Calculated properties

We ran r2SCAN on a (2 2 1) slab of TaOs3 (Pm-3m) and found that its specific surface energy is 3.07 J/m2.
When the (111) surface of fcc Hg (Fm-3m) is calculated with r2SCAN, the specific surface energy is 0.18 J/m2.
When ordered InSb0.5P0.5 (I-42d) is calculated with r2SCAN+rVV10, the density is 5.35 g/cm3, the E_compound − E_competing phases is 22 meV per atom and the cohesive energy (E_coh) is 3.16 eV/atom.
When TlInS2 (R-3m) is calculated with AFQMC on cohesion (with the RPA's size correction), the E_coh (AFQMC) is 3.46 eV/atom and the relative correlation contribution to the cohesive energy is 48.3 %.